Computed values

r2SCAN+D4 run on InAgMg₂S₄ [Cm], (010) slab, 10.1 Å film finished: ionization energy = 5.69 eV
HSEsol run on Co3Ni8 [C2/m], (100) surface, 7.5 Å film finished: magnetic moment = 1.18 μB per atom